DFT results

| formula | symmetry | system | theory | remark | result | experiment |
|---|---|---|---|---|---|---|
| MgCdSeS | Cm | - | PET-OMAD-S (machine-learned potential) | - | K$_0$ 52 GPa | - |
| tetragonal RuPb$_2$(100) surface | #136 | thickness t = 16.8 Å | r2SCAN+SOC | doubtful | DOS within ~0.2 eV of E$_F$ 0.348 states/eV per atom | - |
| α-ferrous sulfate | #63 | - | DFT-PBE | - | largest atomic spin magnetic moment 3.614 Bohr magnetons | ordered moment 4.1 μB (CrVO4 type, for Fe) |
| rhombohedral LaCuNCl(11-20) surface | #160 | thickness t = 8.0 Å | PW91 | - | calculated band gap 1.90 eV | - |
| rhombohedral SnGe$_5$N$_8$ | #166 | C replacing N (next to 4 Ge), on 1 of 16 sublattice sites | PBE+D3 | doubtful | total magnetic moment per cell 0.375 Bohr magnetons; largest atomic spin magnetic moment 0.213 Bohr magnetons | - |
| orthorhombic hafnium silicate (HfSiO$_4$) | #65 | (010)-oriented surface, thickness t = 12.9 Å | DFT (LDA) | - | average nearest-neighbor distance 1.834 angstrom; film thickness t from the outermost nuclear positions 12.23 angstrom; shortest interatomic contact 1.728 angstrom | - |
| stishovite (silica) | #136 | (100)-oriented surface, thickness t = 12.6 Å | BKS (force field) | - | surface energy γ 3.04 J/m² | SiO2 (phase not stated): mean surface energy 0.287 J/m² (surface free energy in vacuo) |
| rhombohedral Ti$_8$C$_5$ | #166 | neutral Ti vacancy (3-fold site), cell size N$_{atoms}$ = 26 | r2SCAN+D3(BJ) | - | DOS within ~0.4 eV of E$_F$ 0.558 states/eV per atom | - |